PBEsol on HSE06 geometries predicts that C on B's site next to a vacancy of B in h-BN in P63/mmc (at the measured lattice, charge -1, spin 1/2, about Cs symmetry) has a total boron spin population of 0.04 electrons, a total carbon spin population of 0.00 electrons and a total nitrogen spin population of 0.97 electrons.